We ran rVV10 on XeF2 in I4/mmm and found that its formation energy is -0.7 eV/atom. In experiments on it, the formation enthalpy is -39.2 kcal/mol (solid, 298 K). We ran rVV10 on Ba2AuSb in P4/mmm and found that its density of states within about 0.2 eV of the Fermi level is 0.364 states/eV per atom and its mean Fermi velocity is 4.795 10⁵ m/s.